First-principles data

r2SCAN gives a Ga atom (bonded to 4 O; 3.77 Å from the defect) at an O vacancy (charge +2; the missing O was bonded to 2 Ga; nearest metals Ga at 2.5 Å, Ga at 2.9 Å, Ga at 3.2 Å, Ga at 3.4 Å and Ga at 3.6 Å) in Ga2O3 in the amorphous state (remark: not checked against measurements; a learned potential made the glass; includes a lasting rearrangement of the glass; without the cell's charged background, about 0.2 eV higher per unit of positive charge; with the core hole its sign may differ) a Ga 1s BE shift (initial state only) vs. mean Ga BE of the defect-free film of 0.10 eV and an initial-state Ga 1s core-level shift (CLS) from the same atom's binding energy in the pristine structure of 0.12 eV.

r2SCAN predicts that a Ga atom (bonded to 4 O; 3.39 Å from the defect) at interstitial H (charge -1; as H on metal; nearest metals Ga at 1.7 Å, In at 1.9 Å, Ga at 3.0 Å, Ga at 3.3 Å and In at 3.3 Å) in amorphous indium gallium oxide with an atomic In:Ga ratio of 1:2 (remark: not checked against measurements; a learned potential made the glass; usually not the lowest form at this charge; without the cell's charged background, about 0.2 eV higher per unit of positive charge; with the core hole its sign may differ) has a Ga 1s BE shift (initial state only) vs. mean Ga BE of the defect-free film of -0.08 eV and an initial-state Ga 1s core-level shift (CLS) from the same atom's binding energy in the pristine structure of -0.18 eV.

r2SCAN gives a Ga atom (bonded to 4 O; to 5 O without the defect; 2.21 Å from the defect) at an O vacancy (charge 0; the missing O was bonded to 1 Ga and 3 Zn; nearest metals Zn at 1.4 Å, Zn at 1.8 Å, Zn at 2.1 Å, Ga at 2.2 Å and Ga at 3.5 Å) in amorphous gallium zinc oxide with an atomic Ga:Zn ratio of 1:1 (remark: not checked against measurements; a learned potential made the glass; with the core hole its sign may differ) a Ga 1s BE shift (initial state only) vs. mean Ga BE of the defect-free film of 0.26 eV and an initial-state Ga 1s core-level shift (CLS) from the same atom's binding energy in the pristine structure of 0.72 eV.

r2SCAN predicts that a Ga atom (bonded to 4 O; 2.89 Å from the defect) at an O vacancy holding two H (charge +2; as one H on metal and a hydroxyl; the missing O was bonded to 2 Ga and 1 Zn; nearest metals Ga at 1.8 Å, Ga at 1.9 Å, Zn at 2.6 Å, Zn at 3.2 Å and Ga at 3.4 Å) in amorphous In-Ga-Zn-O (In:Ga:Zn = 1:3:6) (remark: not checked against measurements; a learned potential made the glass; without the cell's charged background, about 0.2 eV higher per unit of positive charge; with the core hole its sign may differ) has a Ga 1s BE shift (initial state only) vs. mean Ga BE of the defect-free film of -0.31 eV and an initial-state Ga 1s core-level shift (CLS) from the same atom's binding energy in the pristine structure of 0.22 eV.

r2SCAN gives a Ga atom (bonded to 4 O; 2.76 Å from the defect) at interstitial H (charge -1; as H on metal; nearest metals Ga at 1.5 Å, Ga at 2.5 Å, Ga at 2.8 Å, Ga at 3.0 Å and Ga at 3.1 Å) in amorphous gallium zinc oxide with an atomic Ga:Zn ratio of 2:1 (remark: not checked against measurements; a learned potential made the glass; usually not the lowest form at this charge; without the cell's charged background, about 0.2 eV higher per unit of positive charge; with the core hole its sign may differ) a Ga 1s BE shift (initial state only) vs. mean Ga BE of the defect-free film of 0.01 eV and an initial-state Ga 1s core-level shift (CLS) from the same atom's binding energy in the pristine structure of 0.16 eV.

r2SCAN predicts that a Ga atom (neighbours O at 1.86, 1.87, 1.99 and 2.04 Å; H at 1.67 Å; nearest metal Zn at 2.85 Å; 1.67 Å from the defect) at interstitial H (charge -1; as H on metal; nearest metals Ga at 1.7 Å, Zn at 1.7 Å, Ga at 2.4 Å, In at 2.9 Å and In at 2.9 Å) in amorphous In-Ga-Zn-O (In:Ga:Zn = 3:2:1) (remark: not checked against measurements; a learned potential made the glass; usually not the lowest form at this charge; without the cell's charged background, about 0.2 eV higher per unit of positive charge; with the core hole its sign may differ) has a Ga 1s BE shift (initial state only) vs. mean Ga BE of the defect-free film of -0.14 eV and an initial-state Ga 1s core-level shift (CLS) from the same atom's binding energy in the pristine structure of -0.01 eV.

r2SCAN gives a Ga atom (bonded to 4 O; 3.17 Å from the defect) at an O vacancy (charge +2; the missing O was bonded to 1 In, 1 Ga and 2 Zn; nearest metals Zn at 2.6 Å, In at 2.6 Å, Ga at 2.7 Å, Zn at 2.8 Å and Ga at 3.2 Å) in amorphous In-Ga-Zn-O (In:Ga:Zn = 1:1:4) (remark: not checked against measurements; a learned potential made the glass; without the cell's charged background, about 0.2 eV higher per unit of positive charge; with the core hole its sign may differ) a Ga 1s BE shift (initial state only) vs. mean Ga BE of the defect-free film of -0.18 eV and an initial-state Ga 1s core-level shift (CLS) from the same atom's binding energy in the pristine structure of 0.14 eV.

r2SCAN predicts that a Ga atom (bonded to 4 O; 3.49 Å from the defect) at interstitial H (charge -1; as a hydroxyl; nearest metals Ga at 2.4 Å, In at 2.6 Å, Ga at 2.6 Å, Ga at 2.9 Å and In at 3.2 Å) in amorphous indium gallium oxide with an atomic In:Ga ratio of 1:5 (remark: not checked against measurements; a learned potential made the glass; metals trap two of the electrons, and in HSE06 such forms are almost never as stable as charge +1; includes a lasting rearrangement of the glass; without the cell's charged background, about 0.2 eV higher per unit of positive charge; with the core hole its sign may differ) has a Ga 1s BE shift (initial state only) vs. mean Ga BE of the defect-free film of 0.13 eV and an initial-state Ga 1s core-level shift (CLS) from the same atom's binding energy in the pristine structure of -0.02 eV.